Simulation summary

- Li2NiAlO4 [P2/m]: r²SCAN+U formation energy -2.26 eV/atom
- orthorhombic Sc4RuRh3 [Pmmm]: r²SCAN distance between the nearest scandium and ruthenium atoms 2.74 Å, distance between the nearest scandium and rhodium atoms 2.76 Å
- triclinic VO(HPO4)·4H2O [P-1]: r²SCAN+U+rVV10 shifted to the HSE06 gap refractive index extrapolated to infinite wavelength 1.62, ε_∞ 2.62, 589 nm refractive index 1.63, double refraction at long wavelengths 0.147, birefringence at a wavelength of 589 nm 0.156, V_d 56
- KNa5P2 [Immm]: r²SCAN+rVV10 V_zz at the K nucleus 3.34 ×10²¹ V/m², asymmetry parameter η of the K EFG tensor 0.01, magnitude of C_Q(K) 4.87 MHz, highest nuclear quadrupole resonance frequency of potassium 2.43 MHz, V_zz at the P nucleus 2.54 ×10²¹ V/m², asymmetry parameter η of the P EFG tensor 0.42
- triclinic RbKSnSe2S [P-1]: r²SCAN+rVV10 average QTAIM charge of Rb 0.82 e, average QTAIM charge of K 0.82 e, average QTAIM charge of Sn 1.39 e, average QTAIM charge of Se -1.01 e, average QTAIM charge of S -1.00 e
- tetragonal Sr2Cu4AuAs3 [P-4m2]: r²SCAN As 4p orbital occupancy per atom 4.4, occupied As 4p band center relative to the Fermi level -3.34 eV
- monoclinic Sc2OI3 [C2/m]: r²SCAN+rVV10 mean Bader atomic volume of scandium 11.8 Å3, mean Bader atomic volume of oxygen 13.1 Å3, mean Bader atomic volume of iodine 45.5 Å3
- tetragonal Pr3Si2 [P4/mbm]: r²SCAN elastic constant C11 123 GPa, elastic constant C12 44.5 GPa, elastic constant C13 39.4 GPa, elastic constant C33 97.4 GPa, elastic constant C44 45.9 GPa, elastic constant C66 29.5 GPa
- tetragonal RbAs4F13 [I-4]: r²SCAN distance between the nearest arsenic and fluorine atoms 1.75 Å, distance between the nearest rubidium and fluorine atoms 2.84 Å
- FrCaAlF6 [Imma]: r²SCAN V_zz at the Al nucleus 1.61 ×10²¹ V/m², asymmetry parameter η of the Al EFG tensor 0.04, magnitude of C_Q(Al) 5.71 MHz, highest nuclear quadrupole resonance frequency of aluminum 1.71 MHz
- weberite-type Ag2NiCrF7 [Imma]: r²SCAN+U shifted to the HSE06 gap refractive index extrapolated to infinite wavelength 1.63, ε_∞ 2.67, 589 nm refractive index 1.65, double refraction at long wavelengths 0.018, birefringence at a wavelength of 589 nm 0.019, V_d 47
- tetragonal SrIrGeSi2 [I4mm]: r²SCAN distance between the nearest iridium and silicon atoms 2.38 Å, distance between the nearest iridium and germanium atoms 2.48 Å, distance between the nearest strontium and germanium atoms 3.18 Å
- rhombohedral NaLi2TlBr6 [R3]: r²SCAN+rVV10 conduction-band effective mass 0.93 m0
- tetragonal K4CaUSi4O14 [P-4n2]: r²SCAN distance between the nearest silicon and oxygen atoms 1.58 Å, distance between the nearest uranium and oxygen atoms 1.84 Å, distance between the nearest calcium and oxygen atoms 2.32 Å, distance between the nearest potassium and oxygen atoms 2.72 Å
- K6Pb2O5 [P-1]: r²SCAN hydrostatic pressure coefficient of the energy gap 73.1 meV/GPa, calculated derivative of the band gap with respect to ln V -1.83 eV, calculated derivative of the smallest direct gap with respect to ln V -1.91 eV, bulk modulus 25.1 GPa
- trigonal Na3OsO5 [P3_121]: r²SCAN maximum spin moment within an atomic sphere 0.35 Bohr magnetons
- orthorhombic RbTlSe3 [Cmc2_1]: r²SCAN+rVV10 m*_DOS (electrons) 1.2 m0, electron effective density of states (Nc) at 300 K 3.5e+19 cm^-3, CB1–CB2 separation 0.66 eV, m_h* 1.6 m0, effective hole mass for density of states calculations 2.3 m0, N_v at 300 K 8.6e+19 cm^-3
- monoclinic In2CrBr8 [C2/m]: r²SCAN+U+rVV10 shifted to the HSE06 gap refractive index extrapolated to infinite wavelength 1.90, ε_∞ 3.63, 589 nm refractive index 1.97, double refraction at long wavelengths 0.114, birefringence at a wavelength of 589 nm 0.130, lowest photon energy with direct absorption coefficient α_dir ≥ 1 μm⁻¹ 2.55 eV
- orthorhombic Ca2Rh5Ga4 [Fmmm]: r²SCAN ħω_p (intraband, unscreened) 3.01 eV, smallest principal value of unscreened ħω_p 2.14 eV, lowest bulk plasmon energy 12.12 eV, −ε_1/ε_2 at 633 nm 0.37, solar absorptivity of the opaque material 40 %, luminous transmittance of a 10 nm thick film 35 %
- monoclinic HgReO4 [P2_1/c]: r²SCAN+rVV10 elastic constant C11 36.4 GPa, elastic constant C12 18.3 GPa, elastic constant C13 17.3 GPa, elastic constant C22 31.6 GPa, elastic constant C23 22.3 GPa, elastic constant C33 66.4 GPa
- Sr2Ag3Ga [Fmmm]: r²SCAN plasma frequency 3.79 eV, RMS Fermi velocity 4.56 ×10⁵ m/s, figure of merit ρ_0λ 17.8 ×10⁻¹⁶ Ω m², lowest Drude plasma frequency 3.11 eV, plasma frequency along the direction where it is highest 4.17 eV, ρ_0λ along the best axis 15.6 ×10⁻¹⁶ Ω m²
- orthorhombic Fr2Ni3S4 [Fmmm]: r²SCAN+rVV10 shifted to the HSE06 gap calculated energy difference ΔE (absorption onset minus band gap) 0.40 eV, lowest photon energy with direct absorption coefficient α_dir ≥ 10 μm⁻¹ 3.00 eV, direct-transition absorption coefficient α(589 nm) 0.00 per μm, ideal solar cell efficiency for a 0.5 μm thick absorber with direct absorption only 5.8 %
- rhombohedral CaY2Au4Zn [R-3m]: r²SCAN plasma frequency 4.43 eV, RMS Fermi velocity 5.79 ×10⁵ m/s, figure of merit ρ_0λ 16.2 ×10⁻¹⁶ Ω m², lowest Drude plasma frequency 4.38 eV, plasma frequency along the direction where it is highest 4.53 eV, ρ_0λ along the best axis 15.9 ×10⁻¹⁶ Ω m²
- TlHgBr3 [P21/m]: r²SCAN+rVV10 shifted to the HSE06 gap lowest photon energy with direct absorption coefficient α_dir ≥ 1 μm⁻¹ 3.19 eV, calculated energy difference ΔE (absorption onset minus band gap) 0.31 eV, lowest photon energy with direct absorption coefficient α_dir ≥ 10 μm⁻¹ 3.50 eV, direct-transition absorption coefficient α(589 nm) 0.00 per μm, ideal solar cell efficiency for a 0.5 μm thick absorber with direct absorption only 2.7 %